With DFT-HSE06, we obtain for Ba2 N3 Nb1 (C2/c) a calculated band gap of 2.9 eV. Calculations on Cu3 Y2 (Cmcm) with DFT-r2SCAN yield a heat of formation of -0.2 eV/atom. With r2SCAN+U, we obtain for O12 V5 (P21/c) a heat of formation of -2.3 eV/atom. Calculations on In1 Sb3 Se6 (P21/m) with HSE06+D3 yield a volume of 26 Å3/atom.